Calculated properties

* amorphous Ga-Zn oxide (Ga:Zn = 1:2), H atom (of a hydroxyl; nearest O at 0.974 and 1.98 Å; its O has Ga at 1.92 Å (which has 4 O), Zn at 2.12 Å (4 O), Zn at 2.34 Å (5 O)) at interstitial H (charge -1; as a hydroxyl; nearest metals Zn at 2.5 Å, Ga at 2.5 Å, Zn at 2.6 Å, Zn at 2.7 Å and Zn at 3.0 Å): r²SCAN (remark: such values missed their lab check, which had only other elements; a learned potential made the glass; metals trap two of the electrons, and in HSE06 such forms are almost never as stable as charge +1; includes a lasting rearrangement of the glass) C_Q(²H) 0.268 MHz, η (EFG) 0.05
* amorphous In-Ga-Zn oxide (In:Ga:Zn = 3:2:1), H atom (neighbours Ga at 1.57 Å (which has 3 O), Zn at 1.77 Å (4 O); nearest O at 2.52 and 2.57 Å) at an O vacancy holding one H (charge -1; as H on metal; the missing O was bonded to 1 In, 1 Ga and 2 Zn; nearest metals Ga at 1.8 Å, Zn at 2.1 Å, In at 2.4 Å, Zn at 2.7 Å and Ga at 3.2 Å): HSE06 on r2SCAN geometries (remark: such values missed their lab check, which had only other elements; a learned potential made the glass; it may ionize in a larger cell; metals trap two of the electrons, and in HSE06 such forms are almost never as stable as charge +1) C_Q(²H) 0.105 MHz, η (EFG) 0.04
* amorphous ternary oxide containing indium and gallium in a mole ratio of 1 to 5, H atom (neighbours In at 1.68 Å (which has 4 O), Ga at 2.17 Å (3 O); nearest O at 2.46 and 2.49 Å) at an O vacancy holding one H (charge -1; as H on metal; the missing O was bonded to 1 In and 2 Ga; nearest metals Ga at 1.4 Å, Ga at 1.6 Å, In at 2.4 Å, Ga at 2.8 Å and Ga at 3.4 Å): HSE06 on r2SCAN geometries (remark: such values missed their lab check, which had only other elements; a learned potential made the glass; metals trap two of the electrons, and in HSE06 such forms are almost never as stable as charge +1) C_Q(²H) 0.076 MHz, η (EFG) 0.18